Calculated properties

We ran LDA on Ge substituting for P (site 4 of 4) in In2GaBP4 [Pm] (1 in 16) and found that its substitution energy is 0.32 eV. We ran MACE-MPA-0 (machine-learned potential) on the Pd-Au-Sn compound PdAu2Sn4 [C2/m] and found that its volume is 23.9 Å³ per atom. When the Rh-Pt compound RhPt3 [P4/mmm] is calculated with r2SCAN, the volume is 14.9 Å³ per atom. We ran r2SCAN on the Va_Si[0] defect (site 1 of 8) in GeSi4C2 [Cm] (42-atom cell, from the pure elements) and found that its formation energy is -0.37 eV. When the (001) surface of Ti8ZnSb2 [C2/m] (12.7 Å film) is calculated with PBEsol, the density of states within about 0.2 eV of the Fermi level is 1.341 states/eV per atom. We ran r2SCAN on the Ag_Ga[0] defect in Sr-Ag-Ga-Sn compound SrAg2GaSn [Imm2] (25-atom cell) and found that its mean outward shift of the defect site's first shell of neighbours is 0.102 Å and its largest shift of a host atom is 0.176 Å. When the Nb-Co-Ir compound Nb2Co5Ir [I4/mmm] is calculated with LDA (remark: doubtful: it includes the strain energy of another functional's geometry), the formation energy is -0.30 eV per atom. We ran r2SCAN on the Zn_Sn defect in Mg-Ga-Sn compound Mg9GaSn2 [P4/mmm] (1 in 8) and found that its substitution energy is 0.69 eV. When the Ca_Ba defect in barium iridium oxide Ba2IrO4 [I4/mmm] (1 in 10) is calculated with PBEsol, the substitution energy is 0.15 eV. When the Cd_Al defect in gold copper aluminum sulfide AuCu2AlS4 [I-42m] (1 in 4) is calculated with PBEsol, the density of states within about 0.4 eV of the Fermi level is 0.598 states/eV per atom. When the (100) surface of HfCoSi3 [Cmmm] (3.8 Å film) is calculated with r2SCAN, the mean distance to the nearest neighbour is 2.365 Å, the distance between the film's outermost nuclei is 2.731 Å and the shortest distance between two atoms is 2.260 Å. We ran r2SCAN on Ta substituting for V (site 1 of 3) in V3Cr4 [R3m] (1 in 12) and found that its density of states within about 0.4 eV of the Fermi level is 0.818 states/eV per atom. We ran PBEsol+DMFT on a (100)-oriented surface of CaMn2NP [Cmcm] (5.3 Å film) and found that its largest lasting moment of a d shell in the paramagnet is 3.550 μB and its largest instantaneous moment of a d shell is 3.723 μB. We ran r2SCAN-L on the Va_Sc[0] defect (site 1 of 2) in scandium indium gallium nitride ScInGaN3 [P3m1] (36-atom cell, from the pure elements) (remark: doubtful: it includes the strain energy of another functional's geometry) and found that its formation energy is 9.48 eV. When a (010)-oriented surface of Y6N5F [C2/m] (10.3 Å film) is calculated with r2SCAN, the mean distance to the nearest neighbour is 2.302 Å, the distance between the film's outermost nuclei is 9.150 Å and the shortest distance between two atoms is 2.215 Å. We ran r2SCAN on the Hg_Cu defect in barium copper oxide BaCu2O2 [I4_1/amd] (1 in 12) and found that its substitution energy is 1.30 eV. We ran r2SCAN+rVV10 on P substituting for S (site 2 of 5) in Nb2W2S5Se3 [Pm] (1 in 10) and found that its density of states within about 0.4 eV of the Fermi level is 0.477 states/eV per atom. We ran PET-MAD-S 1.6 (machine-learned potential) on ordered Sc0.4Ga0.2Al0.4N [R-3m] and found that its bulk modulus is 227 GPa. We ran HSE06 on a (10-10)-oriented surface of Ti-Pd-Cu compound TiPd7Cu4 [P-3m1] (11.1 Å film) and found that its calculated band gap is 0.00 eV. When the Va_Ni[0] defect (site 2 of 2) in cobalt nickel silicide CoNi4Si10 [C2/m] (45-atom cell) is calculated with LDA, the density of states within about 0.4 eV of the Fermi level is 0.265 states/eV per atom. We ran r2SCAN+D3(BJ) on a 2D form of tantalum molybdenum sulfide TaMoS4 [Pmma] (2 layers) and found that its mean distance to the nearest neighbour is 2.423 Å, its height between the outermost atoms is 9.222 Å and its mean spacing of the layers is 6.114 Å. When the Ba-Al compound Ba3Al4 [Immm] is calculated with HISS, the density of states within about 0.2 eV of the Fermi level is 0.743 states/eV per atom. When the B_i[0] defect in calcium indium oxide Ca6InO8 [Fm-3m] (30-atom cell, from the pure elements) is calculated with r2SCAN, the formation energy is -5.12 eV. When the As_In[0] defect (site 3 of 7) in In7PAs4Sb2 [R3m] (42-atom cell) is calculated with optB86b-vdW, the net spin moment of the cell is 0.038 μB and the largest spin moment on one atom is 0.005 μB. We ran HISS on the (100) surface of LiInS2 [Pna21] (3.4 Å film) and found that its calculated smallest direct gap is 4.005 eV. When bulk LiInS2 (Pna21) is measured, the band gap is 3.56 eV (298 K). We ran PBEsol on the Ge_As defect (5-fold site) in calcium nickel arsenide Ca2Ni3As4 [P4mm] (1 in 16) and found that its density of states within about 0.4 eV of the Fermi level is 0.540 states/eV per atom. We ran HSE06 on a (110)-oriented surface of tin mercury sulfide Sn2HgS3 [I4/mmm] (11.5 Å film) and found that its electron affinity is 3.64 eV. We ran r2SCAN+D3(BJ)-ATM on a (11-20)-oriented surface of ordered Cd0.6Hg0.4Se0.2Te0.8 [R3m] (9.1 Å film) and found that its electron affinity is 4.02 eV. When the W_Co defect in face-centered cubic cobalt (1 in 27) is calculated with MS0 (remark: doubtful), the net spin moment of the cell is 41.49 μB. When the Na_Y defect in M'-type yttrium tantalate (1 in 4) is calculated with DD-r2SCANH, the calculated gap between filled and empty levels is 0.000 eV, the net spin moment of the cell is 2 μB and the largest spin moment on one atom is 0.511 μB. When the Mo-Ni-Al compound MoNi6Al [P4/mmm] is calculated with PBEsol, the density of states within about 0.4 eV of the Fermi level is 0.794 states/eV per atom. When the Se_I defect (site 2 of 2) in strontium iodide [R-3m] (1 in 16) is calculated with optB86b-vdW, the net spin moment of the cell is 1 μB and the largest spin moment on one atom is 0.448 μB.